A surface Hf atom (bonded to 5 O, and to I of the adsorbate; 0.8 Å below the adsorbate-free surface's top heavy atom) beside reacted TiI4 (split into I3Ti (on Hf and O) and I (on Hf)) on clean monoclinic HfO₂(1̄11) slab (coverage 0.76 per nm²) was studied in r2SCAN ΔSCF on r2SCAN+rVV10 geometries (remark: its lab check passed, but had no case like this; its calibration, in a metal, may not carry over; other products may be lower; less sure for a transition metal in a compound), where its core-level Hf 4f7/2 binding energy (from the vacuum level of the adsorbate-free surface, calibrated to one measured line) equals 21.41 eV.